Within DFT (PBEsol), perovskite SrHfO3 with 2 N for O and 1 O vacancy in 8 formula units (lowest arrangement found, stress-free, space group P1, pseudocubic axes a ≤ b ≤ c, single domain at 0 K and fixed strain) (remark: not checked against measurements) is found to have a permittivity between fields of ±1 MV/cm (along b) of 30.9, a polarization induced by 1 MV/cm (along b, in the stiffer sense) of 2.65 μC/cm², an energy density stored at 1 MV/cm (along b, in the stiffer sense) of 1.32 J/cm³, a polarization induced by 1 MV/cm (along b, in the softer sense) of 2.66 μC/cm² and an energy density stored at 1 MV/cm (along b, in the softer sense) of 1.33 J/cm³.
A Zn atom (neighbours O at 1.96, 2.00, 2.07, 2.14 and 2.15 Å; nearest metal In at 2.96 Å; 2.23 Å from the defect) at an O vacancy (charge +2; the missing O was bonded to 2 In, 1 Ga and 1 Zn; nearest metals Zn at 2.2 Å, Ga at 2.4 Å, In at 2.4 Å, In at 2.6 Å and Zn at 3.5 Å) in amorphous oxide with a metal composition of In:Ga:Zn = 2:1:1 was studied in DFT (r2SCAN) (remark: such values missed their lab check; a learned potential made the glass), where its quadrupole coupling C_Q of ⁶⁷Zn equals 20.1 MHz and its field-gradient asymmetry η equals 0.81.
Within LAK ΔSCF on r2SCAN geometries, an O atom (neighbours Ga at 1.81 Å (which has 4 O), Zn at 1.90 Å (4 O), In at 2.08 Å (4 O); 2.91 Å from the defect) at interstitial H (charge -1; as H on metal; nearest metals In at 1.8 Å, Ga at 2.7 Å, Zn at 2.9 Å, Ga at 2.9 Å and In at 2.9 Å) in amorphous InGaZnO4 (cooled at 3 K/ps) (remark: not checked against measurements; a learned potential made the glass; usually not the lowest form at this charge; includes a lasting rearrangement of the glass; without the cell's charged background, about 0.2 eV higher per unit of positive charge) is found to have a core-level O 1s binding-energy shift (relative to its element's mean in the defect-free film) of 0.14 eV.
An ordered monolayer of the phosphonic acid C10H6F17O3P (R-PO(OH)2 → RPO3H* + ½ H2, R = 1H,1H,2H,2H-perfluorodecyl) on (110) face of bare molybdenum (coverage 2.86 molecules nm⁻², 1 per surface cell) was studied in optB88-vdW on rev-vdW-DF2 geometries (remark: not checked against measurements), where its reaction energy per molecule (from the uncoated surface and the gas, negative if favourable) equals -3.93 eV.
The initial uptake of tricarbonyl(trimethylenemethane)ruthenium after the inhibitor acetylacetone (enol) (100 Pa; a full layer wherever it stays) on clean tungsten (110) versus OH-terminated amorphous SiO2 (4.1 OH/nm²) (precursor gas at 10 Pa) was studied in transition-state theory on rev-vdW-DF2//r2SCAN+rVV10 (no better than guessing on published processes) (remark: this method missed its lab check on sticking probabilities; first steps on ideal surfaces, not a film's selectivity; one patch of a glass that a learned potential made; the reference surface relaxed to a lower form; the slab has a lower form; this approach missed its lab check on selectivity; uptake on W(110) is rough), where its log10 of the uptake rate on W(110) over that on SiO2 (150 °C) equals -26.0.
Within r2SCAN+rVV10, the reaction SiH4(g) → SiH3* + H* (dissociative adsorption) at the two atoms of one dimer (bare Si and bare Si) on otherwise Cl-covered Si(001) with a (2×1) reconstruction (surface cell area 2.36 nm²) (remark: not checked against measurements) is found to have an adsorption energy before reaction (negative if bound) of -0.55 eV and a reaction energy (from the separated reactants to the product) of -2.41 eV.
Within B2GP-PLYP-D3(BJ)//ωB97X-D3(BJ), the gas-phase dissociative electron attachment e⁻ + BCl2(StBu) → BCl(StBu)⁻ + Cl (remark: not checked against measurements) is found to have a thermochemical threshold energy at 0 K of 3.93 eV.
The reaction N-[C4H8O]* + Hf(NEtMe)4 → N-Hf(NEtMe)3* + [C4H8O]NEtMe* (Hf(NEtMe)4 = tetrakis(ethylmethylamido)hafnium) at a full inhibitor layer of butanal (bound by butanal → C4H8O*; 0.9 per nm²) on a-Si3N4 with an areal density of 4.3 per nm² for NH2 and 4.3 per nm² for NH (surface cell area 1.16 nm², p = 10 Pa) was studied in transition-state theory on r2SCAN+rVV10 (remark: not checked against measurements; an unconfirmed saddle; crowded by its periodic images; its edge-sharing tetrahedra may be unusually reactive; one patch of a glass that a learned potential made; the product can fall back, so it assumes a further step that takes 1 s; the slab has a lower form; with estimated vibrations), where its log10 of the net rate per site in s⁻¹, ignoring competing reactions (150 °C) equals -21.9, its log10 of the net rate per site in s⁻¹, ignoring competing reactions (250 °C) equals -18.8 and its log10 of the net rate per site in s⁻¹, ignoring competing reactions (350 °C) equals -17.2.
The reaction Si-N + H2O → Si-OH + H-N of one molecule with one Si-N bond in silicon-rich hydrogenated amorphous silicon nitride (SiN:H) with 13% H (modelled as Si52N56H16) (at one 1.78 Å bond picked for a low transition state, with the attacked Si bonded to 3 N and 1 Si, and the leaving N to 3 Si at angles of 103° and 113° to the bond) was studied in r2SCAN+rVV10 (remark: barely checked against measurements; the glass is a bond-switching model; probably about 0.2 eV too low, to judge by coupled cluster on molecules), where its transition-state energy (relative to the free gas and the empty glass) equals -0.21 eV and its activation barrier (from the molecule's lowest state beside the bond) equals 0.43 eV.
a slab model of the orthorhombic Pca21 Hf0.5Zr0.5O2 (010) surface (free-standing, 2 cation layers) (polar c axis, layer-by-layer Hf/Zr ordering, 2 adsorbed H2O per face per 27 Å² surface unit cell) was studied in one-shot HSE06 on r2SCAN+rVV10 orbitals and geometries (remark: not checked against measurements; sensitive to the arrangement of H; the k-mesh can miss a band edge), where its electron affinity (from the bulk band edge, mean of both faces) equals 1.97 eV.
*Ni(CH2CHCH2) → *Ni(CH2CCH2) + *H on NiSi2(111) (Si-terminated) was studied in rev-vdW-DF2 (remark: this method puts whole depositions too far uphill), where its reaction energy (each species adsorbed separately) equals 0.79 eV.
SOCl2 on clean NiAl(110) (coverage 1.08 per nm², reacted: split into SO (on Al and Ni) and 2 × Cl (on Al and Ni), 2 S-Cl bonds opened) was studied in vdW-DF2 (remark: the same calculation in r2SCAN+rVV10 missed its lab check; other products may be lower), where its reactive adsorption energy from the gas (negative if exothermic) equals -4.32 eV.
An O atom (bonded to 2 Ga and 1 Zn; 3.68 Å from the defect) at an O vacancy (charge +2; the missing O was bonded to 3 Ga; nearest metals Ga at 2.2 Å, Ga at 2.2 Å, Ga at 2.8 Å, Ga at 3.3 Å and Zn at 3.4 Å) in amorphous oxide of Ga and Zn in the atomic ratio 2:1 was studied in DFT (r2SCAN) (remark: such values missed their lab check; a learned potential made the glass; includes a lasting rearrangement of the glass), where its quadrupole coupling C_Q of ¹⁷O equals 5.51 MHz and its field-gradient asymmetry η equals 0.37.
Co_i (intralayer) in free-standing monolayer 1T-PtSe2 was studied in r2SCAN+rVV10, where its most stable charge with Fermi level in mid gap equals 0.00 e.
The reaction Hf* + 4 F* + 3 Hacac(g) → Hf vacancy + HfF(acac)3(g) + 3 HF(g) at a top Hf atom (originally bonded to 6 F) on a-HfF4 (surface unit cell of 1.39 nm²) was studied in HSE06-D3(BJ)//r2SCAN+rVV10 (remark: r2SCAN+rVV10 missed its lab check on which materials etch; one site of one small amorphous model), where its overall reaction energy per atom removed equals 2.48 eV.
Within DFT (r2SCAN), the monoclinic β polymorph of Ga2O3 (C2/m) with O-site I doping (site fraction 2.78%, dopant density 1.6×10²¹/cm³) (periodic array of neutral dopants, site beside 3 Ga (1 of them tetrahedral), at the undoped r2SCAN lattice, no spin-orbit coupling) (remark: not checked against measurements; forms that distort the whole host were lower; the Fermi level is uncertain) is found to have a Fermi level above the conduction band edge of 1.366 eV.
Within rev-vdW-DF2, PO* dissociation into O* + P* over Si-terminated PtSi(011) (axis order b < a < c) is found to have a O-P distance in the transition state (breaking bond) of 2.48 Å, a magnitude of the transition state's imaginary frequency (rigid slab) of 207 cm-1, a net Bader charge on the adsorbate in the transition state of -1.48 e and a zero-point correction to the forward barrier of -0.03 eV.
C at the asymmetric 52.2° grain boundary (3 -4 0)/(2 -11 10) (Σ75) in fcc Rh (lowest arrangement found, 5.54 solute atoms per nm²) was studied in DFT (r2SCAN) (remark: the solute changed the boundary's structure; a lower structure may exist), where its shortest C-Rh distance equals 1.94 Å, its mean Bader charge of the C solute atoms equals -0.54 e and its mean Voronoi volume of the C solute atoms equals 9.9 Å³.
Cl replacing Si at the Σ3 (112)[1-10] symmetrical tilt grain boundary in C1 CoSi2 (segregation site: most open Si, boundary area per solute atom = 1.04 nm²) was studied in DFT (r2SCAN) (remark: not checked against measurements), where its segregation energy from a substitutional site in bulk CoSi2 (negative if bound) equals -1.17 eV.
Within r2SCAN+rVV10, Hf(NMe2)4 adsorbed on hydroxylated monoclinic HfO2(-111), with 2.3 terminal OH, 2.3 bridging OH and 2.3 H2O per nm² (molecularly adsorbed at 0.76 per nm²) (remark: at best metastable, as a reacted form is lower in r2SCAN+rVV10; a bond of the surface opens) is found to have a deformation energy of the surface of 0.84 eV, a deformation energy of the adsorbate of 1.31 eV, an interaction energy of the deformed adsorbate and surface of -3.87 eV and a nonlocal dispersion term of the adsorption energy of -1.02 eV.
one Mg adatom on free-standing graphene with a V2(H)4 divacancy, i.e. one H bonded to each of the 4 rim atoms (adsorption site, 74-atom periodic sheet) was studied in r2SCAN+rVV10, where its work function (on the atom's side) equals 4.30 eV.
the reaction ScCl* → Sc* + Cl* on Al/Sc-terminated Al3Sc(111) precovered with 13.8 Al per nm² (1.16 nm² cell) was studied in harmonic transition-state theory on optB88-vdW//rev-vdW-DF2 (remark: the same calculation in rev-vdW-DF2 missed its lab check on clean surfaces' barriers), where its log10 of the forward rate constant in s⁻¹ (200 °C) equals -1.7, its log10 of the forward rate constant in s⁻¹ (300 °C) equals 0.7, its log10 of the forward rate constant in s⁻¹ (400 °C) equals 2.4 and its log10 of the backward rate constant in s⁻¹ (300 °C, per site at unit coverages) equals 11.4.
the gas-phase dissociation InF3(thf)⁻ (in loosely held pieces) → InF2(thf)⁻ (as loosely held pieces) + F (thf: tetrahydrofuran) was studied in ωB97M-V//ωB97X-D3(BJ) (remark: not checked against measurements), where its dissociation energy at 0 K equals 3.60 eV.
Within transition-state theory on optB88-vdW//r2SCAN+rVV10, the reaction Ru(EtCp)2 → C14H17Ru* + H* (by C-H scission, on the surface's metal atoms; Ru(EtCp)2 = bis(ethylcyclopentadienyl)ruthenium) at a full inhibitor layer of pivalic acid (bound by tBuCOOH → C5H9O2* + ½ H2; 3.9 per nm²) on clean TiN(100) surface (surface cell area 1.78 nm², p = 10 Pa) (remark: not checked against measurements; from a constrained structure, not a true saddle; the reference layer relaxed to a lower form; with estimated vibrations) is found to have a log10 of the reaction probability per collision (250 °C) of -27.6.
perovskite SrTiO3 with 1 N for O and 1 F for O in 4 formula units (lowest arrangement found, stress-free, space group P1, pseudocubic axes a ≤ b ≤ c) was studied in DFT (PBEsol) (remark: not checked against measurements; functionals give different space groups; omits the quantum motion that keeps real SrTiO3 non-polar; includes local shifts around the defects), where its mean polar displacement of Ti along a equals 0.044 Å, its mean polar displacement of Ti along b equals 0.000 Å and its mean polar displacement of Ti along c equals 0.058 Å.
Within r2SCAN+rVV10 with HSE06 band edges, Sn on Se's site in As2Se3 (C2/m) (on the 4i site with 3 As neighbours at a mean 2.64 Å, with the pure elements as reservoirs) (remark: not checked against measurements) is found to have a formation energy with Fermi level in mid gap of 1.11 eV and a most stable charge with Fermi level in mid gap of 0.00 e.
Ge-H hydrolysis of GeH(GeH3)2-H by H2O (Ge cluster model, aqueous) (+3 explicit H2O, pure H2O, direct, no adduct) was studied in PBE0-D3(BJ)/SMD//B3LYP-D4 (remark: this method missed its lab check; ωB97M-V's barriers for Ge and SiGe are far above those from measured etch rates), where its Gibbs energy barrier at 25 °C (largest rise from the reactants or any minimum reached first) equals 177.6 kJ/mol and its log10 of the Eyring rate per bond in s⁻¹ (25 °C, in pure water) equals -18.3.
Within LAK on r2SCAN geometries, an H atom (of a hydroxyl; nearest O at 0.970 and 2.98 Å; its O has In at 2.20 Å (which has 6 O), In at 2.24 Å (6 O)) at interstitial H (charge -1; as a hydroxyl; nearest metals In at 2.6 Å, In at 2.6 Å, In at 3.2 Å, Ga at 3.3 Å and Zn at 3.7 Å) in amorphous oxide with a metal composition of In:Ga:Zn = 3:1:1 (remark: such values missed their lab check, which had only other elements; a learned potential made the glass; metals trap two of the electrons, and in HSE06 such forms are almost never as stable as charge +1) is found to have a quadrupole coupling C_Q of ²H of 0.296 MHz and a field-gradient asymmetry η of 0.07.
Within ωB97M(2)//PBE0-D3(BJ), the gas-phase reaction SbCl3(PMe3) → SbCl3 + PMe3 (remark: not checked against measurements) is found to have a bond dissociation enthalpy at 298 K of 51.1 kJ/mol.
rutile-structured TiO2 ((110) film at +0.5% biaxial strain, space group Ima2) was studied in DFT (PBEsol) (remark: not checked against measurements), where its theoretical band gap equals 1.87 eV.
Within optB88-vdW//rev-vdW-DF2, N2H4 adsorbed on the W (110) facet (remark: the same calculation in rev-vdW-DF2 missed its lab check) is found to have an adsorption energy (negative if bound) of -1.80 eV and a formation energy (against NH3(g) and H2(g)) of 0.08 eV.
Within LAK on r2SCAN geometries, an O atom (bonded to 1 In and 3 Zn; 2.83 Å from the defect) at an O vacancy holding one H (charge -1; as H on metal; the missing O was bonded to 2 In and 2 Zn; nearest metals In at 1.6 Å, In at 1.9 Å, In at 2.5 Å, Zn at 2.5 Å and Zn at 2.8 Å) in amorphous oxide with a metal composition of In:Ga:Zn = 5:1:6 (remark: such values missed their lab check; a learned potential made the glass; it may ionize in a larger cell; metals trap two of the electrons, and in HSE06 such forms are almost never as stable as charge +1; includes a lasting rearrangement of the glass) is found to have a quadrupole coupling C_Q of ¹⁷O of 1.44 MHz.